MnAuFeO<sub>4</sub> (space group No. 62) by PBE+U -> E<sub>f</sub> -1.1 eV atom⁻¹
LiAgAu<sub>2</sub>I<sub>8</sub> (space group No. 2) by r2SCAN meta-GGA (remark: doubtful: it includes the strain energy of another functional's geometry) -> E<sub>f</sub> -0.5 eV atom⁻¹
TiFe<sub>6</sub>Ge<sub>6</sub> (space group No. 191) by DFT (PBE) -> E<sub>f</sub> -0.2 eV atom⁻¹
ZrTa<sub>4</sub>C<sub>5</sub> (space group No. 166) by PET-OMAD-S (machine-learned potential) -> E<sub>f</sub> -0.8 eV atom⁻¹